Computed values

According to r2SCAN+rVV10, NiPt₃O₈ (R3̄m, No. 166) has an energy separation between the two highest valence bands of 0.22 eV. According to r2SCAN meta-GGA, LiBiHfS4 (Imma) has an energy separation between the two highest valence bands of 0.13 eV. According to r2SCAN+rVV10, tin hexaselenohypodiphosphate (P2₁/c, No. 14) has an energy separation between the two highest valence bands of 0.00 eV. At the r2SCAN+rVV10 level, CH₂ClHgN₅ (P2₁/c, No. 14) shows an energy separation between the two highest valence bands of 0.00 eV.